First-principles data

We ran DFT-HSE06 on the point defect Ti_Hf in LaHf2Pd9 (No. 123) (1 of 4 replaced) and found that its substitutional energy is 1.22 eV.

We ran DFT-r2SCAN on the neutral point defect v_Be in BeCdSe2 (No. 122) (simulation box of 32 atoms) and found that its mean outward NN displacement Δr around the defect is 0.018 Å and its largest host-atom relaxation distance is 0.080 Å.

When the neutral point defect v_Pt (next to 3 Co, 4 Fe, 1 Ni and 4 Pt) in Fe3Co2Pt3Ni4 (No. 6) (24-atom host supercell, chemical potentials taken from the elemental phases) is calculated with DFT-PBEsol, the energy of formation is 2.01 eV.

We ran DFT-HSE06 on the (010) surface plane of CaAuIn2 (No. 63) (film thickness 10.8 Å) (remark: doubtful) and found that its density of states within about 0.2 eV of the Fermi energy is 0.313 states/eV per atom.

We ran HISS on the (010) surface plane of SrI2 (No. 61) (film thickness 7.6 Å) and found that its theoretical smallest direct gap is 5.196 eV.

We ran DFT-HSE06 on the point defect O_N (site 3 of 5) in Hf3Nb4C2N5 (No. 1) (1 of 10 replaced) and found that its substitutional energy is -1.59 eV.

When P substituting for As in Ga4N3As (Pm) (1 in 4) is calculated with r2SCAN+rVV10, the substitutional energy is -0.75 eV.

We ran r2SCAN0 on MnZnGa4O8 (No. 216) and found that its magnetic moment is 0.36 Bohr magnetons per atom.

When TaV2N3 (No. 155) is calculated with PET-MAD-S 1.6 (machine-learned potential), the K_0 is 298 GPa.

When Ge2Si7C (No. 44) is calculated with AM05, the K_0 is 98 GPa.

We ran r2SCAN+D3(BJ)-ATM on the (010) surface plane of CaBi2O4 (No. 12) (film thickness 8.8 Å) and found that its CBM depth below vacuum is 2.59 eV.

When the (010) surface of Mg2Rh3In (Cmmm) (13.2 Å film) is calculated with BEEF-vdW, the density of states within about 0.2 eV of the Fermi energy is 0.528 states/eV per atom.

We ran DFT-r2SCAN on Au8Cu6InGa (Cmmm) and found that its density ρ is 14.46 g/cm^3, its mean NN distance is 2.698 Å, its cell length a is 6.979 Å, its cell parameter along the b axis is 12.23 Å and its unit cell dimension c is 5.767 Å.

When the (100) surface plane of ordered Si0.5Ge0.25Sn0.25 (No. 10) (film thickness: 20.0 Å, termination: H) is calculated with HISS+SOC, the ionization energy is 4.53 eV.

We ran DFT-HSE06 on the (0001) surface plane of Sr2PtSn6 (No. 164) (film thickness 18.0 Å) (remark: doubtful: it includes the strain energy of another functional's geometry) and found that its surface energy per unit area is 0.65 J/m2.

We ran r2SCAN+rVV10 on the (010) surface plane of Ti3V2C5 (No. 12) (film thickness 6.3 Å) and found that its work function Φ is 4.10 eV.